DFT results

At the r2SCAN with HSE06 band edges level, Zn vacancy in Ca5ZnO6 (C2/m) shows a zero-phonon line energy E<sub>ZPL</sub> for capture of an electron by the defect with charge -1 of 3.92 eV, a relaxation energy for electron capture in charge state -1 of 0.92 eV, a mean phonon energy E<sub>ph</sub> for capture of an electron by the -1 charge state of 52 meV, a lower-bound estimate of the Huang–Rhys parameter S for electron trapping in charge state -1 of 17.6, a classical activation energy for non-radiative electron capture by a centre of charge -1 of 2.46 eV and a peak photon energy emitted if electron capture by the -1 charge state is radiative of 3.00 eV.